Calculated properties

cubic rubidium magnesium fluoride by LDA+U -> static dielectric constant 6